3R-moly disulfide (space group R3m), Ge substituting for S, 3a site, CN = 3 (Mo), d_avg = 2.40 Å
functional: DD-RSH-CAM
highest stable charge: 0.00 e
lowest stable charge: -2 e

hexagonal carborundum (SiC) (space group P63mc), boron occupying the silicon site at a fault with the (4,1) stacking sequence on the (0001) plane, 4H, Zhdanov sequence towards the Si face, q = -1
functional: r²SCAN (VASP)
Bader charge of B (on the site nearest the fault plane): 1.8 e
shortest B-C distance (on the site nearest the fault plane): 1.764 Å
displacement of B off its site (on the site nearest the fault plane): 0.00 Å
Bader charge of B (far from the fault): 1.8 e
shortest B-C distance (far from the fault): 1.765 Å
displacement of B off its site (far from the fault): 0.00 Å

H-atom loss on electron ionization of gaseous H2NCH2CH2NH2 (products: NH2CHCH2NH2⁺ + H + 2 e⁻), parent molecule: ethylenediamine
functional: CCSD(T)//ωB97X-D3(BJ)
thermochemical threshold energy at 0 K: 9.28 eV

SiF3-NHSiH3 + H3O⁺ acid hydrolysis reaction in water (Si–N cleavage, silicon nitride cluster model), 3 extra explicit H2O, [etchant] = 1 M, associative pathway
functional: PBE0-D3(BJ)/SMD//B3LYP-D4
remark: this method missed its lab check; a structure keeps a stray imaginary mode; probably too high, as the hydronium must stay beside the bond
Gibbs energy of the second intermediate relative to the separated reactants (adduct, 25 °C): 5.0 kJ/mol

the gas-phase protolysis CoCp2 + HCOOH → Co(HCOO)Cp + CpH
functional: PW6B95-D3(BJ)//ωB97X-D3(BJ)
remark: the same calculation in ωB97M-V missed its lab check on activation energies; part of the path wasn't followed, so the barrier may be higher
activation enthalpy at 298 K (from separated reactants, quartet path): 60.6 kJ/mol

beta-trisilicon tetranitride, pair made of Ti substituting for Si and a missing N atom, charge -3, spin 1, on the N site with 3 Si at a mean 1.74 Å, about Cs symmetry, nucleus: Ti with 3 N at 2.02 to 2.11 Å and 2 Si at 2.48 Å, part of the defect and with the most spin
functional: DD-PBE0 on HSE06 geometries
remark: transition-metal guests' couplings missed their lab check; the ground state is unsure; much of the isotropic part may be the PAW potential's error; the orbital term is left out, and may be large
isotropic ⁴⁷Ti hyperfine coupling a: 14.8 MHz

amorphous Ta2O5 with 4.7 OH per nm², tricarbonyl(trimethylenemethane)ruthenium adsorbed on a full inhibitor layer of aniline (bound by aniline + OH* → C6H6N* + H2O; 3.9 per nm²), less one molecule per cell,, 1.27 nm² cell, gas at 10 Pa
functional: transition-state theory on rev-vdW-DF2//r²SCAN+rVV10
remark: not checked against measurements; one patch of a glass that a learned potential made; the slab has a lower form; with estimated vibrations
log10 of the equilibrium fractional coverage by the intact molecule, ignoring reactions (250 °C): -9.6

amorphous SiO2 with 4.1×10¹⁴ OH/cm², reaction O-H* + Ru(tmm)(CO)3 → O-Ru(CO)3(tmm·H)* (Ru(tmm)(CO)3 = tricarbonyl(trimethylenemethane)ruthenium) at a full inhibitor layer of 1,3-dimethylimidazol-2-ylidene (bound by IMe + H* → C5H9N2*; 0.7 per nm²), slab cell with a surface area of 1.45 nm²
functional: rev-vdW-DF2//r²SCAN+rVV10
remark: not checked against measurements; one patch of a glass that a learned potential made; the slab has a lower form
transition-state energy (relative to the separated reactants): 0.70 eV
activation barrier (from the adsorbed state): 1.34 eV
shift of the transition-state energy by the inhibitor (inhibited less uninhibited surface, each at its best site): 0.46 eV
reaction energy (from the separated reactants to the adsorbed products): -0.33 eV

isolated neutral Y–Ta atom pair, ΔE = E_pair − ΣE_atom, lowest electronic state identified
functional: scalar-relativistic PBE0
remark: not checked against measurements; lacks spin-orbit coupling, which matters here
interaction energy (1.8 Å apart): 3.154 eV
interaction energy (2 Å apart): -0.465 eV
interaction energy (2.2 Å apart): -1.621 eV

O2 as a molecular interstitial in an amorphous InGaZnO4 matrix, charge -2, as a peroxide ion, with O bonded to Zn at 1.91 Å, In at 2.23 Å, Zn at 2.41 Å, and O bonded to Zn at 1.93 Å, Ga at 2.00 Å
functional: r²SCAN
remark: a learned potential made the glass
O-O bond length: 1.490 Å
highest harmonic wavenumber of the defect's atoms, with the host held: 860 cm-1
mean Bader charge of that O: -0.72 e

second transition state in the aqueous oxidation of the Si-H bond of Si(OH)F2-H by HO2⁻, 3 further explicit waters, etchant at 1 mol/L, multistep oxidation; at this point: H-O forms, Si-H breaks, O-O breaks and H transfer
functional: ωB97M-V/SMD//B3LYP-D4
remark: probably too high, as this functional overestimates saddles with a long O-O bond
Si-H Wiberg bond order (bond to the leaving group): 0.47
intrinsic atomic orbital charge on the central Si: 1.83 e
intrinsic atomic orbital charge on the leaving H: -0.16 e

YIrSi3 (space group I4mm), r2SCAN structure
functional: r²SCAN
product ρλ of resistivity and mean free path (constant mean free path, along a): 21.1 ×10⁻¹⁶ Ω m²
product ρλ of resistivity and mean free path (constant mean free path, along c): 18.3 ×10⁻¹⁶ Ω m²
product ρλ of resistivity and mean free path (constant mean free path, from the conductivity's mean over directions): 20.1 ×10⁻¹⁶ Ω m²